Calculated properties

formula  case  method  remark  result
NH2/NH-terminated amorphous Si3N4 (4.3 NH2/nm², 4.3 NH/nm²)  reaction N-H* + WOCl4 → N-WCl4(OH)*, supercell area 1.16 nm², p_gas = 10 Pa  transition-state theory on r²SCAN+rVV10  this method missed its lab check on sticking probabilities; includes a surface proton's move; its edge-sharing tetrahedra may be unusually reactive; one patch of a glass that a learned potential made; other bonds change too; the product can fall back, so it assumes a further step that takes 1 s; the slab has a lower form  log10(net TOF / s⁻¹) at 150 °C, without competing reactions -4.6; log10(net TOF / s⁻¹) at 250 °C, without competing reactions -3.7; log10(net TOF / s⁻¹) at 350 °C, without competing reactions -3.2; log10(net TOF / s⁻¹) at 450 °C, without competing reactions -4.1
methylated amorphous SiO2 (a model of SiOCH), with 2.8 Si-CH3 and 1.4 OH per nm²  reaction Ru(tmm)(CO)3 → Ru(tmm)(CO)2* + CO (Ru(tmm)(CO)3 = tricarbonyl(trimethylenemethane)ruthenium) at a full inhibitor layer of octylphosphonic acid (bound by OctPO3H2 + OH* → PC8H18O3* + H2O; 0.7 per nm²), 1.45 nm² cell, gas at 10 Pa  transition-state theory on r²SCAN+rVV10  not checked against measurements; a spectator ligand has slipped on or left its metal; from a constrained structure, not a true saddle; one patch of a glass that a learned potential made; the constraint may raise the top; the slab may have a lower form; the true top may be higher; with estimated vibrations  log10(net TOF / s⁻¹) at 150 °C, without competing reactions -22.6; log10(net TOF / s⁻¹) at 250 °C, without competing reactions -18.4; log10(net TOF / s⁻¹) at 350 °C, without competing reactions -15.5
clean Ru(0001) surface  reaction IMe → C5H7N2* + H* (by C-H scission; IMe = 1,3-dimethylimidazol-2-ylidene), supercell area 1.01 nm², p_gas = 10 Pa  transition-state theory on r²SCAN+rVV10  this method missed its lab check on sticking probabilities; assumes that the H is carried off  log10(net TOF / s⁻¹) at 150 °C, without competing reactions 4.4; log10(net TOF / s⁻¹) at 250 °C, without competing reactions 4.4; log10(net TOF / s⁻¹) at 350 °C, without competing reactions 4.3; log10(net TOF / s⁻¹) at 450 °C, without competing reactions 4.3
aminated (001) facet of monoclinic HfO2 with bridge sites occupied by NH2 at 3.8 groups/nm² and OH at 3.8 groups/nm²  reaction NH2* + aniline → NHPh* + NH3, supercell area 1.06 nm², p_gas = 10 Pa  transition-state theory on ωB97M-V//r²SCAN+rVV10  r2SCAN+rVV10 missed its lab check on sticking probabilities; the slab has a lower form  log10(net TOF / s⁻¹) at 150 °C, without competing reactions 0.0; log10(net TOF / s⁻¹) at 250 °C, without competing reactions -0.1; log10(net TOF / s⁻¹) at 350 °C, without competing reactions -0.2; log10(net TOF / s⁻¹) at 450 °C, without competing reactions -0.2